DFT results

Ga5MnV in Cmmm, (120) surface plane; DFT-r2SCAN; surface energy: 1.25 J/m2